DFT results

We ran SevenNet-l3i5 (machine-learned potential) on Al4PAsSb2 [P-4m2, no. 115] and found that its bulk elastic modulus is 60 GPa.
We ran MACE-MPA-0 (machine-learned potential) on Mn6SiGe2 [P-62m, no. 189] (remark: doubtful: it relaxed to a cell whose proportions differ from the given one's by over 8%) and found that its bulk elastic modulus is 108 GPa.